DFT results

compound  system  method  remark  energy along the path relative to s = 0, at s = 0.39 Å [meV per 5-atom cell]  energy along the path relative to s = 0, at s = 0.73 Å [meV per 5-atom cell]  energy along the path relative to s = 0, at s = 1.08 Å [meV per 5-atom cell]  energy along the path relative to s = 0, at s = 1.44 Å [meV per 5-atom cell]  energy along the path relative to s = 0, at s = 1.8 Å [meV per 5-atom cell]  energy along the path relative to s = 0, at s = 2.21 Å [meV per 5-atom cell]
monolayer Ga2Se2Te in the α-In2Se3 structure with atomic sequence Se–Ga–Se–Ga–Te from bottom to top  the polar form is the one with its fourfold metal below, uniform polarization reversal at fixed lattice, starting with the fourfold metal below and sixfold above, s is the path length over all atoms  r²SCAN+rVV10  not checked against measurements; the gap closes away from the polar form, so it's sensitive to the k-mesh  1.1  -0.20  -4.2  -12.6  -20.2  -18.2